DFT results

Formula, System, Functional, Remark, Transition-state energy relative to the adsorbed state [eV], "Overall barrier height, largest energy difference between any state and a later, higher one [eV]"
unpassivated monoclinic HfO2(-111) surface, "reaction ZrCp(NMe2)3 → Zr(C5H5)(NMe2)2* + NMe2* (dissociative adsorption), A = 1.31 nm² per surface cell", HSE06-D3(BJ)//r2SCAN+rVV10, r2SCAN+rVV10 missed its lab check on barriers; a more strongly bound state lies off this path, 0.81, 0.81